DD-PBE0 on HSE06 geometries gives substitutional P on the C site neighboring substitutional P on the Si site in 4H-silicon carbide in P63mc, hexagonal (4H polytype, charge +1, spin 1/2, on the hexagonal site of C and the quasi-cubic site of Si, about Cs symmetry, nucleus: Si with 4 C at 1.88 to 1.89 Å, 2.77 Å from the atom with the most spin, mean of 2 alike) (remark: this charge is never the stable one; the isotropic part lacks core polarization) an A_iso(²⁹Si) of -15.3 MHz and an anisotropic part b of the silicon-29 hyperfine interaction (where A∥ = a + 2b) of -1.17 MHz.